Simulation summary

r2SCAN predicts that Cs2EuF6 (space group P-3m1, No. 164) has an average QTAIM charge of Cs of 0.94 e, an average QTAIM charge of Eu of 2.42 e and an average QTAIM charge of F of -0.72 e.
r2SCAN+rVV10 gives C8H10N6O2 (space group P2_1/c, No. 14) a C–H nearest-neighbor distance of 1.08 Å, a NN N–N separation of 1.13 Å, a C–O nearest-neighbor distance of 1.24 Å and a C–N nearest-neighbor distance of 1.30 Å.
r2SCAN gives SrGa2Al4 (space group Cmmm, No. 65) a ρλ product along the least favorable axis of 14.5 ×10⁻¹⁶ Ω m².
r2SCAN predicts that Fe3Ga2 (space group R-3m, No. 166) has a volume of 14 Å³/atom.